First-principles data

baddeleyite-type hafnium dioxide, tungsten–strontium defect pair (WHf–SrHf), charge +1, spin 1/2, about C1 symmetry, nucleus: Hf with 7 O at 2.02 to 2.24 Å, 3.08 Å from the atom with the most spin / r²SCAN on HSE06 geometries (remark: this charge is never the stable one; the isotropic part lacks core polarization) / isotropic hyperfine coupling constant of ¹⁷⁷Hf -8.08 MHz / axial part (A∥ − A_iso)/2 of the ¹⁷⁷Hf hyperfine tensor -0.41 MHz